Computed values

PBEsol ΔSCF on r2SCAN+rVV10 geometries predicts that a C atom (bonded to H and 3 F) of intact adsorbed CHF3 on bare (001) surface of monoclinic HfO2 (coverage 0.95 per nm²) (remark: its lab check passed, but had no case like this; the surface is metastable, as it has a lower form; a bond of the surface opens; less sure, as electrons probably drifted into a level that the hole pulls down) has an EB(C 1s) (adsorbate-free surface E_vac = 0, calibrated to one experimental line) of 298.76 eV.